ligand-transfer intermediate in the gas-phase reaction WBr5 + BCl3 → WBr4Cl + BBrCl2, doublet, old and new bonds simultaneously present / ωB97X-D3(BJ) / B–Br separation for the bond created by the reaction: 2.13 Å / B-Br Mayer bond order (bond formed by the reaction): 0.78